First-principles data

- HfCuSn (P4/nmm): optPBE-vdW energy of formation -0.2 eV/atom
- Pb5GeTe6 (C2/m): B3LYP calculated smallest direct gap 1.610 eV
- MgSiO3 (R3c): HSE06+BSE binding energy of the lowest direct exciton 0.724 eV, energy of the lowest bright exciton 6.858 eV, refractive index at 589 nm with excitons 1.794; vs measured: MgSiO3 (enstatite (orthorhombic)): refractive index 1.65 (at 589 nm, single value)
- NaAl2S3I (Cm), -2.25% biaxial strain in the (001) plane: DFT (r2SCAN) static permittivity 6
- hexagonal Al$_5$Zn (P$\bar{6}$m2, hexagonal): DFT (r2SCAN) resistivity times mean free path, ρλ (along c) 6.689 10⁻¹⁶ Ω m²
- orthorhombic fluorine (F) (Fmmm, orthorhombic): RS-DDH calculated smallest direct gap 11.17 eV
- trigonal LaCu$_2$P$_2$ (P$\bar{3}$m1, trigonal): DFT (r2SCAN) energy of formation -0.8 eV/atom
- orthorhombic Sc$_2$TiRh$_3$ (Cmmm, orthorhombic): MACE-MPA-0 (machine-learned potential) energy of formation -0.9 eV/atom
- wurtzite boron nitride, biaxially strained by +1% in the (11$\bar{2}$0) plane: DFT-PBEsol energy relative to the unstrained cell 3.552 meV/atom, mean in-plane stress, positive in tension 10.01 GPa
- hexagonal Ba$_2$SrCl$_6$ (P$\bar{6}$2m, hexagonal): DFT (LDA) bulk modulus 49 GPa
- Mg2TaN3 (Cmc21): PET-OMAD-S (machine-learned potential) volume 13 Å³/atom
- orthorhombic titanium monotelluride (TiTe) (Pnma, orthorhombic): TPSS density of states within about 0.2 eV of the Fermi level 0.723 states/eV per atom
- monoclinic ScTeBr (C2/m, monoclinic): MACE-MPA-0+D3(BJ) (machine-learned potential) energy of formation -1.4 eV/atom
- triclinic HfScAu$_8$Zn$_2$ (P$\bar{1}$, triclinic), at 4.5 GPa: DFT (r2SCAN) volume 17 Å³/atom
- Al4NAs2Sb (I-4): hybrid DFT (HSE06) calculated band gap 0.7 eV
- tetragonal Ta$_2$Ni (P4/nmm, tetragonal): DFT (r2SCAN) (remark: without LO-TO splitting) top optical phonon 216 cm-1
- orthorhombic CsRbCaFI$_3$ (Imm2, orthorhombic): MS2 calculated smallest direct gap 4.220 eV
- Cs2ZnH4 (I4/mmm): PET-MAD-S 1.6+D3(BJ) (machine-learned potential) volume 17 Å³/atom
- monoclinic Ca$_6$SeS$_4$ (C2/m, monoclinic): SCAN0 calculated band gap 1.8 eV
- rhombohedral Cd$_6$SeTe$_5$ (R3, rhombohedral): DFT-PBEsol volume 33 Å³/atom
- orthorhombic Ga$_3$AlAs$_4$ (Amm2, orthorhombic): MACE-MPA-0 (machine-learned potential) volume 24 Å³/atom
- Y3Hg2Ga (P4/mmm), on the lattice of Y3Au2Ga: DFT (r2SCAN) mean distance to the nearest neighbour 3.087 Å, mean distance from the Hg site to its 8 nearest neighbours 3.131 Å
- cubic SrCaAgP (F$\bar{4}$3m, cubic): DFT-PBEsol energy of formation -0.6 eV/atom
- hexagonal NaIrTe$_2$ (P6$_3$/mmc, hexagonal), biaxially strained by -1.5% in the (0001) plane: DFT-PBEsol energy relative to the unstrained cell 4.576 meV/atom, mean in-plane stress, positive in tension -1.915 GPa